Calculations on Tc_In in c-In₂O₃ (charge +2, spin 1, on the In site with 6 O at a mean 2.19 Å, about C2 symmetry, nucleus: In with 6 O at 2.12 to 2.31 Å, 3.38 Å from the atom with the most spin, mean of 2 alike) with r2SCAN on HSE06 geometries yield an e²Qq/h of ¹¹⁵In of 125 MHz and a ∫(ρ↑ − ρ↓) dV over the atom's Voronoi cell of 0.009 electrons.

Calculations on the Hf_In-Li_Zn complex in monoclinic ZnGaInO₄ (space group P2/m) (Ga and Zn ordered in rows, charge +1, spin 1/2, on the In site with 6 O at a mean 2.19 Å, about C1 symmetry, nucleus: In with 6 O at 2.16 to 2.23 Å, 4.63 Å from the atom with the most spin) with HSE06 yield an e²Qq/h of ¹¹⁵In of 198 MHz, a nuclear quadrupole coupling asymmetry η of 0.46 and a ∫(ρ↑ − ρ↓) dV over the atom's Voronoi cell of 0.000 electrons.

Calculations on the In_Ga-Mg_Ga complex in monoclinic Ga₂O₃ (charge 0, spin 1/2, on the Ga site with 6 O at a mean 2.00 Å and the Ga site with 6 O at a mean 2.00 Å, about C1 symmetry, nucleus: In with 6 O at 2.08 to 2.20 Å, part of the defect, 4.8 Å from the atom with the most spin) with PBEsol on HSE06 geometries yield an e²Qq/h of ¹¹⁵In of 124 MHz and a ∫(ρ↑ − ρ↓) dV over the atom's Voronoi cell of 0.001 electrons.